Calculated properties

Task: estimate the TASK result for missing O atom with N added, near the boundary of amorphous Al2O3 on amorphous InGa3Zn2O8 (within non-crystalline Al2O3, 0.7 Å from interface no. 1) (remark: one site in one model; one charge is only metastable; the glass itself may hold the carrier; includes a wider rearrangement of the stack; its depth differs with its charge; the same calculation in HSE06 missed its lab check).
Answer: defect level (+3/+2) above EV of a-InGa3Zn2O8 -0.66 eV